Computed values

| compound | case | functional | remark | common logarithm of the rate in s⁻¹ per empty site for crossing the barrier from the gas at 1 Torr and 25 °C | common logarithm of the rate in s⁻¹ per empty site for crossing the barrier from the gas at 1 Torr and 250 °C | common logarithm of the rate in s⁻¹ per empty site for crossing the barrier from the gas at 1 Torr and 600 °C | log10 of the rate constant in s⁻¹ for reaction from the adsorbed state at 25 °C | log10 of the rate constant in s⁻¹ for reaction from the adsorbed state at 250 °C |
|---|---|---|---|---|---|---|---|---|
| Cl/Si(100)-(2×1) with Cl-Si-Si-Cl dimers | etch step Cl2(g) → Cl (on the site's neighbour Si) + Cl (on the site's own Si), with the surface's Si-Si parted (the first reaction of Cl2 near the Si-O back bond of (*O)(*Si)(*SiCl)SiCl; O inserted in one of its back bonds), 1.18 nm² cell | transition-state theory on HSE06-D3(BJ)//r2SCAN+rVV10 | r2SCAN+rVV10 missed its lab check on barriers; another bond may react more easily | -7.6 | -3.3 | -0.8 | -1.0 | 4.5 |